First-principles data

CaPtCuGa2 [I-4m2], (100) surface, 8.2 Å film by DFT-HSE06 -> theoretical band gap 0.00 eV